{"formula": "near-interface In vacancy at Al₂O₃ on cation-terminated In₀.₅Ga₀.₅As(001)", "case": "3.3 Å into the In0.5Ga0.5As from interface 2, the lower cation-terminated (001) face of In0.5Ga0.5As against Al2O3, at a site bonded to 4 As", "xc": "r2SCAN", "remark": "one site in one model; one charge is only metastable; the defect moves or rebonds away from this site; includes a wider rearrangement of the stack; not converged with the cell's size; the same calculation in HSE06 missed its lab check", "transition level above valence band of In0.5Ga0.5As (+3/-1) [eV]": -0.03}